First-principles data

amorphous Al2O3 with 7.2 OH groups/nm², surface Al atom (bonded to 5 O, and to N of the adsorbate; 1.9 Å below the adsorbate-free surface's top heavy atom) beside intact adsorbed BuNH2, coverage 0.90 per nm² by HSE06 ΔSCF on r²SCAN+rVV10 geometries (remark: one small patch, and a learned potential made the glass; the surface is metastable, as it has a lower form; its calibration, in a metal, may not carry over) → Al 2p3/2 core-level binding energy (CLBE, from the surface's pre-adsorption vacuum level, aligned to one measured peak) 79.75 eV